DFT results

crystal; space group; method; volume per atom [Å³ per atom]
F6 Hg1 In1 Li1; P4₂nm, tetragonal; r²SCAN; 13.7
Bi3 I2 Na1 O4; Amm2, orthorhombic; r²SCAN; 21.6
Ca1 Ga4 Mg3; P4/mmm, tetragonal; r²SCAN; 19.9
Cr5NiIr6; Immm; r²SCAN; 13.4
ZrNiRhCu; Pmmm; r²SCAN; 14.0
Cu1 Rh9 W2; P4/mmm, tetragonal; r²SCAN; 13.8
Au1 Si3 Y2; Fmmm, orthorhombic; r²SCAN; 19.8
Bi2 O2 Sr5; P4/mmm, tetragonal; r2SCAN+rVV10; 28.5
Cu1 Ga1 Sc1; Pnma, orthorhombic; r²SCAN; 16.4
C₁₈H₂₆MgN₈O₁₀S₂; P-1, triclinic; r2SCAN+rVV10; 9.7
O2 Rb2; Immm, orthorhombic; r²SCAN; 22.1
Ga4 Ti5 Zn1; P4/mmm, tetragonal; r²SCAN; 15.5
ordered SrPt₂Sn₀.₅Ge₁.₅; P-4m2, tetragonal; r²SCAN; 20.5
B4 Hf1 Mg1; Immm, orthorhombic; r²SCAN; 9.8
Rb2BaMnI6; R-3; r2SCAN+U+rVV10; 45.2
ZrTaFe2; Fm-3m; r²SCAN; 15.2